First-principles data

Compound & Symmetry & Case & Theory & Density of states within about 0.2 eV of the Fermi level [states/eV per atom] \\
\hline
Sc$_{4}$BiSe$_{3}$ & Pmmm, #47 & - & PBEsol+SOC & 0.583 \\
W$_{2}$CoAl$_{3}$ & R-3m, #166 & -3% equibiaxial strain in (0001) & BLYP & 0.300 \\